Calculated properties

Calculations on the reaction of adsorbed HfCl$_{4}$ with adsorbed SiCl$_{3}$ to adsorbed HfCl$_{3}$ and adsorbed SiCl$_{4}$ on Si-terminated HfSi(210) (axes b < c < a) with rev-vdW-DF2 (remark: further bonds break past the saddle) yield a stretched Hf-Cl bond length in the TS geometry (bond breaking) of 2.83 Å, a Cl–Si distance in the transition state, forming bond of 2.61 Å, an imaginary frequency of the transition state (magnitude, rigid slab) of 99 cm⁻¹, a net adsorbate charge at the transition state from Bader analysis of -1.45 e and a ZPVE correction to the forward barrier height of -0.01 eV.